r²SCAN gives tetragonal ordered MgSn0.5Ge0.5P2 (I-4) (at 600 K) a lattice thermal conductivity (kL) of 8.3 W m-1 K-1, a monoisotopic lattice thermal conductivity of 8.5 W m-1 K-1, a lattice thermal conductivity at a grain size of 100 nm of 4.3 W m-1 K-1, a lattice thermal diffusivity of 4.9 mm²/s, a ρc_v of 1.70 MJ/(m³ K) and a heat-capacity-weighted anharmonic phonon linewidth as a percentage of frequency of 1.7.
r²SCAN gives cubic V3Sn (Pm-3n) (at 600 K) a lattice thermal conductivity (kL) of 12 W m-1 K-1, a monoisotopic lattice thermal conductivity of 12 W m-1 K-1, a lattice thermal conductivity at a grain size of 100 nm of 8.1 W m-1 K-1, a lattice thermal diffusivity of 4.6 mm²/s, a ρc_v of 2.56 MJ/(m³ K) and a heat-capacity-weighted anharmonic phonon linewidth as a percentage of frequency of 0.64.